{"formula": "Ti-Nb-Mo compound TiNb₂Mo₃", "sg": "P4/mmm", "case": "(101) surface, 12.0 Å film", "xc": "DFT (PBEsol)", "average DOS within approximately ±0.2 eV of the Fermi level [states/eV per atom]": 1.116}
{"formula": "Mo-W-Pt compound MoW₃Pt₄", "sg": "Fmm2", "xc": "AM05", "average DOS within approximately ±0.4 eV of the Fermi level [states/eV per atom]": 0.642}
{"formula": "Ga₄Se₃S", "sg": "Cm", "case": "2D form, 1 layer", "xc": "rev-vdW-DF2", "formation enthalpy [eV/atom]": -0.56}
{"formula": "SrHN", "sg": "Cmcm", "case": "(001) surface, 13.6 Å film", "xc": "mBEEF", "surface energy σ [J/m2]": 0.32}